Calculated properties

The band of the Si-H stretch of SiH bonded to three Si (one mode per cell) at the reacting site before the step Si-H* + HfCl4 → Si-Cl* + HfHCl3 on H/Si(100)-(2×1) at 1 ML coverage (one H on each dimerized Si) (slab model with a cell area of 1.2 nm²) was studied in r2SCAN+rVV10 (remark: not checked against measurements; this method's intensities are noisy on Si and Ge, and weak ones by twofold or more), where its per-cell infrared absorption intensity for light polarized normal to the surface equals 17 km/mol.

The band of the bend of OH bonded to Hf and Si (one mode per cell) at the reacting site after the step O-HfCl3* + H2S → O-HfCl2(SH)* + HCl (earlier: HfCl4 binds at O-H and loses Cl as HCl) on SiO₂(101) (α-cristobalite, 4.9 single silanols/nm²) (slab model with a cell area of 1.6 nm²) was studied in rev-vdW-DF2 (remark: not checked against measurements; the product may have lower forms), where its per-cell infrared absorption intensity for light polarized normal to the surface equals 110 km/mol.